formula	space group	theory	remark	net moment [μB per atom]
NaCrF4	P21/c	r2SCAN+U	-	0.00
Mg3NiO4	R-3m, No. 166	r2SCAN meta-GGA	the magnetic order is undecided	0.25
CuAlP2S6	R3, No. 146	r2SCAN+rVV10	-	0.00
Zr9Cr4Fe	P63/mmc, No. 194	r2SCAN meta-GGA	-	0.33